MgZnSi2N4 [No. 4] by DD-r2SCANH with spin-orbit coupling => energy by which the lowest direct gap exceeds the band gap with the DD-r2SCANH functional 0.39 eV
cubic Y2O3 [Ia-3] by DD-r2SCANH with spin-orbit coupling => energy by which the lowest direct gap exceeds the band gap with the DD-r2SCANH functional 0.03 eV
low-BaSi2O5 by DD-r2SCANH with spin-orbit coupling => energy by which the lowest direct gap exceeds the band gap with the DD-r2SCANH functional 0.15 eV
half-Heusler NbFeSb by DD-r2SCANH with spin-orbit coupling => energy by which the lowest direct gap exceeds the band gap with the DD-r2SCANH functional 0.69 eV
Mg5CdS6 [No. 12] by DD-r2SCANH with spin-orbit coupling => energy by which the lowest direct gap exceeds the band gap with the DD-r2SCANH functional 0.02 eV
Ruddlesden–Popper Sr3Ti2O7 [No. 139] by DD-r2SCANH with spin-orbit coupling => energy by which the lowest direct gap exceeds the band gap with the DD-r2SCANH functional 0.26 eV
RbSnBi [No. 122] by DD-r2SCANH with spin-orbit coupling => energy by which the lowest direct gap exceeds the band gap with the DD-r2SCANH functional 0.03 eV
ScIn(BO3)2 [No. 148] by DD-r2SCANH with spin-orbit coupling => energy by which the lowest direct gap exceeds the band gap with the DD-r2SCANH functional 0.31 eV
KCu3S2 [No. 166] by DD-r2SCANH with spin-orbit coupling => energy by which the lowest direct gap exceeds the band gap with the DD-r2SCANH functional 0.00 eV
wurtzite ZnO [No. 186] by DD-r2SCANH with spin-orbit coupling => energy by which the lowest direct gap exceeds the band gap with the DD-r2SCANH functional 0.00 eV
Be6Al4Si8C11N4 [No. 156] by DD-r2SCANH => energy by which the lowest direct gap exceeds the band gap with the DD-r2SCANH functional 1.54 eV
Sr3TiGeO7 [I4mm] by DD-r2SCANH with spin-orbit coupling => energy by which the lowest direct gap exceeds the band gap with the DD-r2SCANH functional 0.41 eV
FeSeS [No. 14] by DD-r2SCANH with spin-orbit coupling => energy by which the lowest direct gap exceeds the band gap with the DD-r2SCANH functional 0.45 eV
Na2W2O7 [No. 62] by DD-r2SCANH with spin-orbit coupling => energy by which the lowest direct gap exceeds the band gap with the DD-r2SCANH functional 0.17 eV
AlAsO3 [No. 148] by DD-r2SCANH with spin-orbit coupling => energy by which the lowest direct gap exceeds the band gap with the DD-r2SCANH functional 0.67 eV
KBiP2S6 [No. 4] by DD-r2SCANH with spin-orbit coupling => energy by which the lowest direct gap exceeds the band gap with the DD-r2SCANH functional 0.20 eV